formula	symmetry	lab value	theory	remark	energy of formation [eV per atom]
orthorhombic magnesium germanium nitride	Pna2_1, #33	-	PBE	-	-0.55
Mg2Y	P6_3/mmc, #194	-	LDA	-	0.03
copper antimony diselenide	Pmn2_1, #31	CuSbSe2 (Pnma): formation enthalpy = -98.5 kJ/mol (298 K, EMF)	PET-MAD-S 1.6 (machine-learned potential)	doubtful: it includes the strain energy of another functional's geometry	-0.04
ordered Sc0.5Ga0.5N	R-3m, #166	-	SevenNet-0 (machine-learned potential)	-	-0.99
Co3Cu4Ga	P3m1, #156	-	SevenNet-0 (machine-learned potential)	-	0.08
Ba4TiSnO8	C2/m, #12	-	LDA	-	-3.05
ZnFeNiO4	Imma, #74	-	r²SCAN	doubtful: it includes the strain energy of another functional's geometry	-1.41
bismuth sodium titanate	P4mm, #99	-	rSCAN	doubtful: it includes the strain energy of another functional's geometry	-2.63
AgAs2	I4/mcm, #140	-	PBEsol	doubtful: it includes the strain energy of another functional's geometry	0.27
YAl4N5	C2/m, #12	-	r²SCAN	-	-1.37
W3TaS2Se6	Pm	-	PBE	doubtful: it includes the strain energy of another functional's geometry	-0.63
TiSiC2	P3m1	-	PBE	doubtful: it includes the strain energy of another functional's geometry	-0.16
ordered AlSe0.875S0.125	Cm, #8	-	PBE+D3(BJ)	-	-0.69
AuPb2Sn2	Ccc2, #37	-	PET-OMAD-S (machine-learned potential)	-	-0.06
FePdB2	Imma, #74	-	PBE	doubtful: it includes the strain energy of another functional's geometry	-0.10
LaH2F	P6/mmm, #191	-	SevenNet-l3i5+D3(BJ) (machine-learned potential)	-	-1.71
Ti2NiSi6	Immm	-	SevenNet-l3i5 (machine-learned potential)	doubtful: it relaxed to a cell whose proportions differ from the given one's by over 8%	-0.33
InSbO4	P3121	-	vdW-DF-cx	doubtful: it includes the strain energy of another functional's geometry	-1.10
ordered Ba0.5Sr0.5ZrSe3	P-6m2, #187	-	PBE	-	-1.55
ordered In0.6Al0.4Sb	C2, #5	-	TPSS	doubtful: it includes the strain energy of another functional's geometry	-0.09
Nb4VN5	P-6m2, #187	-	PBE	doubtful: it includes the strain energy of another functional's geometry	-1.32
chalcopyrite LiInS2	I-42d	-	SCAN	doubtful: it includes the strain energy of another functional's geometry	-1.13
GaInBN3	Cmcm, #63	-	rSCAN	doubtful: it includes the strain energy of another functional's geometry	-0.08
RuCoSi4	R-3m, #166	-	PBE	doubtful: it includes the strain energy of another functional's geometry	-0.34
lanthanum orthoantimonate	Cmc2_1, #36	-	SevenNet-l3i5 (machine-learned potential)	-	-2.35
GaB3N2P2	Imm2, #44	-	r2SCAN+rVV10	doubtful: it includes the strain energy of another functional's geometry	-0.15
Si2N2O	Cmc21	formation enthalpy = -925 kJ/mol (sinoite, 298.15 K)	PBE	doubtful: it includes the strain energy of another functional's geometry	-1.64
Hf2WTaO8	Cmmm, #65	-	PBE	doubtful: it includes the strain energy of another functional's geometry	-2.67
La2PtSiO6	R-3, #148	-	MACE-MPA-0 (machine-learned potential)	-	-2.57
Ru6GaSn	P-6m2, #187	-	SevenNet-l3i5 (machine-learned potential)	-	0.10
NiCu2AuSn2	I4mm, #107	-	PBE	-	-0.02
ZnSiO3	Ibam	ZnSiO3 (phase not stated): formation enthalpy = -1260 kJ/mol, or -2.612 eV/atom (298 K)	PBE	-	-2.23